Calculated properties

crystal, symmetry, case, theory, work function Φ [eV]
rhodium indium telluride Rh2InTe, P21/c, (110)-oriented surface, DFT-r2SCAN, 4.64
ruthenium aluminum boride Ru4Al3B2, P4/mmm, (110)-oriented surface, DFT-r2SCAN, 4.93
PtCd, P4/mmm, (201) surface, DFT-r2SCAN, 4.34
(310) Cr3Si-type triniobium aluminide surface, -, -, r2SCAN+rVV10, 4.10
CaLaCu4, Immm, (102) surface, DFT-r2SCAN, 3.08
barium copper telluride BaCuTe2, P4/nmm, (110)-oriented surface, r2SCAN+rVV10, 4.84
ErNiIr intermetallic, Imma, "(101)-oriented surface, NM calculation", DFT-r2SCAN, 3.12
SrInBi2 intermetallic, P4/nmm, (102)-oriented surface, r2SCAN+rVV10, 3.56